Simulation summary

At the r2SCAN level, MoMnFe2 (F-43m) shows a formation enthalpy of 0.16 eV atom⁻¹.
According to r2SCAN, LaPdAgGe2 (I-4m2) has a n(Ag 4d) per atom summed over filled states of 9.7, a mean energy of the filled silver 4d states measured from the Fermi level of -5.37 eV, a n(Ge 4s) per atom summed over filled states of 1.4, a mean energy of the filled germanium 4s states measured from the Fermi level of -8.88 eV, a n(Ge 4p) per atom summed over filled states of 3.0 and a mean energy of the filled germanium 4p states measured from the Fermi level of -3.00 eV.
At the r²SCAN+rVV10 level, NiSb2Se4 (C2/m) shows a B/G ratio of 2.18, a vl of 2.83 km/s, a shear sound velocity of 1.51 km/s, an average sound velocity of 1.69 km/s, a θD of 172 K and a lower limit of lattice thermal conductivity of 0.38 W/(m K).
According to r²SCAN+rVV10 shifted to the HSE06 gap, Rb2SnTe2Se (P-1) has a refractive index for 589 nm light polarised at an angle of 15° to the a-axis of 2.25, a n(589 nm) at 35° from c of 2.45 and a refractive index at 589 nm in a direction 35° from the b axis of 2.64.
According to r²SCAN + spin-orbit coupling, NaAlSi3O8 (Pc) has a valence-band spin splitting of 0.00 meV and a conduction-band spin splitting Δc of 0.00 meV.
At the r2SCAN level, Y3Ni3Ir (Cmcm) shows a maximum ρλ over the transport axes of 37.5 ×10⁻¹⁶ Ω m².
According to r2SCAN, Mg2TiIr5Si2 (P4/mbm) has a density of electronic states at εF of 0.24 per eV per atom.
At the r2SCAN level, K2HAsO4·6H2O (Cc) shows an electron effective mass m* of 0.57 m_e.
At the r2SCAN level, Sc6ZnIn5 (Cmmm) shows a formation enthalpy of -0.51 eV atom⁻¹.
At the r2SCAN level, Hf3Zr3GaBi2 (P-62m) shows a Hf-site Vzz of -17.3 ×10²¹ V/m², a Hf quadrupolar asymmetry parameter ηQ of 0.80, an abs(CQ) for Hf of 1408 MHz, a highest-frequency Hf NQR line of 281 MHz, a Zr-site Vzz of 0.96 ×10²¹ V/m² and a Zr quadrupolar asymmetry parameter ηQ of 0.34.
According to HSE06, TlBr5 (Cm) has a computed minimum direct band gap of 2.70 eV, a computed fundamental gap including spin–orbit effects of 2.55 eV and a computed smallest same-k valence-to-conduction gap with SOC of 2.66 eV.
According to r²SCAN+rVV10, LaGeI (P-3m1) has a mean net atomic charge of La from Bader analysis of 1.55 e, a mean net atomic charge of Ge from Bader analysis of -0.86 e and a mean net atomic charge of I from Bader analysis of -0.68 e.
According to r2SCAN, Sr2Pd3Ga4Al (P-4m2) has a real part ε1 of the complex permittivity for 633 nm light of -11 and an ε2 at 633 nm of 10.
At the r2SCAN level, Ta2PdPt9 (P4/mmm) shows an optical reflectivity R at 450 nm of 59 %, an optical reflectivity R at 550 nm of 63 %, an optical reflectivity R at 633 nm of 62 % and an optical reflectivity R at 650 nm of 61 %.
At the r2SCAN level, Y2Au5F21 (P2/c) shows an electron effective mass along a direction 5° from the reciprocal axis c* of 3.5 m_e, an electron m* at 5° relative to the a axis of 13 m_e and an electron effective mass along b of 34 m_e.
At the r2SCAN level, MgSi (P-1) shows an atomic volume of 18.8 Å³/atom.
At the HSE06 level, RbGe2N3 (Cmc21) shows a computed energy gap of 2.75 eV.
At the r2SCAN level, RbZn2SbH2 (Cmcm) shows a mh* along a of 0.44 m_e, a m*h,b of 1.5 m_e and an effective mass of holes in the c direction of 1.7 m_e.
At the GW (G0W0 from HSE06) level, CoIrF6 (R-3) shows a computed energy gap of 3.35 eV.
At the r²SCAN+rVV10 level, Ag2HgGeSe2S2 (C2) shows a 11 component of the elastic stiffness tensor in Voigt notation of 49.4 GPa, a 12 component of the elastic stiffness tensor in Voigt notation of 31.5 GPa, a 13 component of the elastic stiffness tensor in Voigt notation of 30.2 GPa, a 22 component of the elastic stiffness tensor in Voigt notation of 52.0 GPa, a 23 component of the elastic stiffness tensor in Voigt notation of 39.8 GPa and a 33 component of the elastic stiffness tensor in Voigt notation of 70.7 GPa.
According to r2SCAN, Mg3Ga2Al3 (P63/mmc) has a mean net atomic charge of Mg from Bader analysis of 1.50 e, a mean net atomic charge of Ga from Bader analysis of -1.87 e and a mean net atomic charge of Al from Bader analysis of -0.25 e.
According to r2SCAN, RbAuGeS3 (C2/m) has a r²SCAN bandgap excluding SOC of 1.84 eV.
According to r2SCAN, the 119Sn Mössbauer spectrum of Ca3Ag4Sn2 (C2/m) has a δ(Sn) relative to CaSnO3 or SnO2 of 1.96 mm/s, a QS(Sn) of -1.40 mm/s, a Sn-site Vzz of 16.9 ×10²¹ V/m² and a Sn quadrupolar asymmetry parameter ηQ of 0.03.
According to r2SCAN, NbMnFeGe (F-43m) has a wavelength at the reflectance minimum of 500 nm and a reflectivity at the dip of 46 %.